First-principles data

Compound; Space group; System; Functional; Remark; Result
gaseous SiBrI; -; name: bromoiodosilylene; r2SCAN-D4//ωB97X-D3(BJ); this method's mean absolute error is over its lab check's limit; vertical ionization energy 9.01 eV
an O vacancy holding two H in amorphous In-Ga-Zn oxide (In:Ga:Zn = 2:1:3); -; mean over sites; HISS; "a learned potential made the glass; not checked against measurements"; "reaction energy per H of filling the vacancy from H2 gas (negative if favourable) (charge 0 when empty and 0 when filled, Fermi level at the conduction band minimum) 0.04 eV; reaction energy per H of filling the vacancy from H2 gas (negative if favourable) (charge +2 when empty and 0 when filled, Fermi level at the conduction band minimum) -0.02 eV"
the reaction CH2OH* → CH2* + OH* on Al-terminated Al3Ta(110); -; -; RPBE//rev-vdW-DF2; -; activation barrier from the adsorbed reactant 0.69 eV
adsorbed AsH3 on the hydroxylated (-111) surface of monoclinic ZrO2, with 4.5 bridging OH groups per nm²; -; coverage 0.75 per nm², intact; rev-vdW-DF2//r2SCAN+rVV10; not checked against measurements; adsorption energy (negative if bound) -0.44 eV
α-cristobalite SiO2(101) with 4.9 single silanols per nm²; -; "reaction O-SiMe3* + H → O-SiMe2* + CH4 (ligand's removal by a hydrogen atom; following O-H* + SiMe3(NMe2) → O-SiMe3* + HNMe2; the grafted Si is bonded to one O of the surface), 1.63 nm² cell"; r2SCAN+rVV10; -; "zero-point correction to the activation barrier (from the adsorbed state) 0.12 eV; zero-point correction to the transition-state energy (relative to the separated reactants) 0.12 eV; zero-point correction to the adsorption energy before reaction 0.00 eV; zero-point correction to the reaction energy (from the separated reactants to the separated products) 0.19 eV"
RhSi; Pnma, No. 62; (001)-oriented surface, outer planes as cut: Rh/Rh/Si/Si at depths of 0.0/0.6/1.5/2.3 Å, axes: 5.6 × 3.1 × 6.4 Å; r2SCAN+rVV10//rev-vdW-DF2; not checked against measurements; surface energy (at mid-range chemical potentials) 3.19 J/m2
the reaction TiCl3* → TiCl2* + Cl* on Al-terminated γ-TiAl(110); -; -; rev-vdW-DF2; this method missed its lab check; activation barrier from the adsorbed reactant 0.40 eV
porous OSG (SiCOH) with CH3/Si = 2/3 (Si27C18O45H54 cell); -; one CO molecule, at one cell's lowest site, centred 2.65 Å from the nearest atom of the undisturbed glass, closest contact O to H 2.78 Å; r2SCAN on r2SCAN+rVV10 geometries; "not checked against measurements; the glass is a bond-switching model"; solution energy (from the free gas, negative if bound) -0.07 eV
the gas-phase ligand exchange GeCl4 + SiH3N(CH3)2 → GeCl3N(CH3)2 + SiH3Cl; -; -; CCSD(T)//ωB97X-D3(BJ); "not checked against measurements; part of the path wasn't followed, so the barrier may be higher; its basis overbinds saddles with such heavy atoms, so the barrier is probably too low"; activation enthalpy at 298 K (from separated reactants, singlet path) 52.4 kJ/mol
ZnInGaO4; R3m; As on Ga's site, ordered model, neutral, 1e20 defects/cm³, averaged over directions; PBEsol (partly with r2SCAN force constants) + T-matrix and Boltzmann transport; "the same calculation in r2SCAN missed its lab check; the real, disordered material conducts heat much less well"; "lattice thermal conductivity at 200 K 26.9 W/(m K); lattice thermal conductivity at 400 K 12.8 W/(m K); lattice thermal conductivity at 600 K 8.47 W/(m K)"
gas-phase dissociative ionization e⁻ + Mo(O)EtCl → Mo(O)Et⁺ (rearranged) + Cl + 2 e⁻; -; -; ωB97M-V//ωB97X-D3(BJ); "not checked against measurements; a ground state's spin is unsure"; thermochemical threshold energy at 0 K 11.73 eV
wurtzite GaN with 16.7% Mg and 16.7% Zr on the cation sublattice; -; stress-free, one quasi-random Ga32Mg8Zr8N48 cell; r2SCAN+rVV10; -; "volume per cation site 24.36 Å³; c/a ratio 1.585; mean internal parameter u 0.3843"
hexagonal La2O3; P-3m1, No. 164; vacant O site, charge -2, spin 1, on the O site with 4 La at a mean 2.39 Å, about C3v symmetry, nucleus: La with 6 O at 2.37 to 2.85 Å, 3.75 Å from the atom with the most spin, mean of 3 alike; HSE06 hybrid DFT; -; "net spin on the atom (in its Voronoi cell) 0.175 electrons; net s spin on the atom (in its PAW sphere) 0.002 electrons; net p spin on the atom (in its PAW sphere) 0.008 electrons; net d spin on the atom (in its PAW sphere) 0.056 electrons; net f spin on the atom (in its PAW sphere) 0.012 electrons"
HfRhGe; Pnma, No. 62; axes b < a < c; r2SCAN meta-GGA; -; "lattice constant a 6.542 Å; lattice constant b 3.968 Å; lattice constant c 7.557 Å"
abstraction reaction Al(C2H5)3 + OH → Al(CH3CH)(C2H5)2 + H2O in the gas phase; -; -; ωB97X-D3(BJ); -; "reaction entropy at 298 K and 1 bar 15.1 J/(mol K); zero-point contribution to the reaction enthalpy 0.7 kJ/mol"
CoSi2; Fm-3m, No. 225; free-standing (111) slab, 3.07 nm thick,, 30 atomic layers, both faces Si-terminated and cut 0.77 Å above the next Co layer, with 8.2 O atoms/nm² adsorbed in an ordered layer on the top face, 300 K, current along [10-1], by projection on atomic spheres; r2SCAN meta-GGA; -; "share of the ballistic conductance (layer 6 from the top, Si) 1.0 %; share of the ballistic conductance (layer 7 from the top, Si) 1.0 %; share of the ballistic conductance (layer 8 from the top, Co) 7.3 %; share of the ballistic conductance (layer 9 from the top, Si) 0.9 %; share of the ballistic conductance (layer 10 from the top, Si) 1.0 %; share of the ballistic conductance (layer 11 from the top, Co) 7.2 %"